First-principles data

compound	symmetry	system	functional	remark	result
CdSe	P63mc	wurtzite structure, in tension along [10-10], other stresses relaxed	r²SCAN	this method missed its lab check	ideal tensile strength σ_ideal at the first Cauchy stress maximum 7.52 GPa; ratio of theoretical strength to Young's modulus (σth/E) 0.178
Cu	Fm-3m	ordered alloy with Ir on 1 of 16 Cu sites, neutral Cu15Ir cell of symmetry Im-3m, in tension along [110], other stresses relaxed	r²SCAN	not checked against measurements; earlier instabilities weren't tested	ideal tensile strength σ_ideal at the first Cauchy stress maximum 5.70 GPa; engineering strain at the peak of the tensile stress–strain curve 7.5 %; relative change in theoretical tensile strength σth vs. the pure host 4.8 %
Mo	Im-3m	ordered alloy with Zn on 1 of 16 Mo sites, neutral Mo15Zn cell of symmetry Pm-3m, in tension along [100], other stresses relaxed	RPBE	not checked against measurements; earlier instabilities weren't tested	ideal tensile strength σ_ideal at the first Cauchy stress maximum 22.1 GPa; engineering strain at the peak of the tensile stress–strain curve 12.5 %; relative change in theoretical tensile strength σth vs. the pure host -19.5 %
CdS	P6_3mc	hexagonal wurtzite, tensile loading parallel to [0001], cell otherwise free to deform	HSE06 on r²SCAN geometries	the same calculation in r2SCAN missed its lab check	ideal tensile strength (ITS) estimate at the critical strain from r2SCAN 10.0 GPa